Calculations on perovskite O₃TiY (at T = 600 K) with r²SCAN+U yield a cubic forces at classical thermal displacements percent of harmonic of 20, a four phonon percent of heat carrying phonons scattering of 11 and a tunnelling percent of conductivity of 23.